Calculated properties

At the HSE06 on r²SCAN+rVV10 geometries level, polar orthorhombic (Pca21) HfO2 with Y on 12.5% of the cation sites and compensating vacancies on 3.12% of the O sites (clamped to the polar phase's (111) plane at +2% biaxial strain, in its own lowest orientation, one quasi-random Hf28Y4O62 cell) (remark: not checked against measurements) shows a HOMO offset relative to the polar Pca2_1 film, with levels aligned at the anions of 0.00 eV and a ΔE_CBM vs polar Pca21 film (anion alignment) of 0.00 eV. At the HSE06 on r²SCAN+rVV10 geometries level, Ca-substituted Pbca Hf0.5Zr0.5O2 (antipolar orthorhombic), Ca/(all cations) = 6.25%, compensating O vacancy site fraction = 3.12% (+2% biaxial strain relative to the polar phase's (001) plane, lowest-energy orientation for this phase, one Hf15Zr15Ca2O62 SQS cell) (remark: not checked against measurements) shows a HOMO offset relative to the polar Pca2_1 film, with levels aligned at the anions of -0.13 eV and a ΔE_CBM vs polar Pca21 film (anion alignment) of 0.18 eV. According to HSE06 on r²SCAN+rVV10 geometries, Sn-substituted HfO2 with the tetragonal P42/nmc structure and an Sn cation fraction of 6.25% (+2% biaxial strain relative to the polar phase's (111) plane, lowest-energy orientation for this phase, one Hf30Sn2O64 SQS cell) (remark: not checked against measurements; the tetragonal cell is distorted, and is tetragonal only on average) has a HOMO offset relative to the polar Pca2_1 film, with levels aligned at the anions of -0.05 eV and a ΔE_CBM vs polar Pca21 film (anion alignment) of 0.35 eV. At the HSE06 on r²SCAN+rVV10 geometries level, charge-compensated Sr-doped tetragonal ZrO2 (P42/nmc) with Sr on 6.25% of cation sites and vacancies on 3.12% of O sites (-2% biaxial strain relative to the polar phase's (001) plane, lowest-energy orientation for this phase, one Zr30Sr2O62 SQS cell) (remark: not checked against measurements) shows a HOMO offset relative to the polar Pca2_1 film, with levels aligned at the anions of -0.03 eV and a ΔE_CBM vs polar Pca21 film (anion alignment) of 0.49 eV. According to HSE06 on r²SCAN+rVV10 geometries, charge-compensated Ba-doped tetragonal Hf0.5Zr0.5O2 (P42/nmc) with Ba on 3.12% of cation sites and vacancies on 1.56% of O sites (0% biaxial strain relative to the polar phase's (111) plane, lowest-energy orientation for this phase, one Zr16Hf15BaO63 SQS cell) (remark: not checked against measurements; the tetragonal cell is distorted, and is tetragonal only on average) has a HOMO offset relative to the polar Pca2_1 film, with levels aligned at the anions of -0.03 eV and a ΔE_CBM vs polar Pca21 film (anion alignment) of 0.13 eV. According to HSE06 on r²SCAN+rVV10 geometries, Y-substituted Pbca ZrO2 (antipolar orthorhombic), Y/(all cations) = 12.5%, compensating O vacancy site fraction = 3.12% (-2% biaxial strain relative to the polar phase's (001) plane, lowest-energy orientation for this phase, one Zr28Y4O62 SQS cell) (remark: not checked against measurements; a more distorted form of the stress-free polar phase is lower) has a HOMO offset relative to the polar Pca2_1 film, with levels aligned at the anions of -0.16 eV and a ΔE_CBM vs polar Pca21 film (anion alignment) of 0.08 eV. At the HSE06 on r²SCAN+rVV10 geometries level, La,Ta co-doped antipolar orthorhombic Pbca Hf0.5Zr0.5O2 with 6.25% La and 6.25% Ta on the cation sites (-2% biaxial strain relative to the polar phase's (001) plane, lowest-energy orientation for this phase, one Hf14Zr14La2Ta2O64 SQS cell) (remark: not checked against measurements) shows a HOMO offset relative to the polar Pca2_1 film, with levels aligned at the anions of -0.07 eV and a ΔE_CBM vs polar Pca21 film (anion alignment) of -0.19 eV. At the HSE06 on r²SCAN+rVV10 geometries level, charge-compensated La-doped tetragonal ZrO2 (P42/nmc) with La on 6.25% of cation sites and vacancies on 1.56% of O sites (-3% biaxial strain relative to the polar phase's (001) plane, lowest-energy orientation for this phase, one Zr30La2O63 SQS cell) (remark: not checked against measurements) shows a HOMO offset relative to the polar Pca2_1 film, with levels aligned at the anions of -0.08 eV and a ΔE_CBM vs polar Pca21 film (anion alignment) of 0.40 eV.